Ag$_{23}$Cu(PO$_{4}$)$_{8}$ (space group I$\bar{4}$) by HSEsol -> volumetric mass density 6.51 g/cc, decomposition energy (negative if stable) 25 meV/atom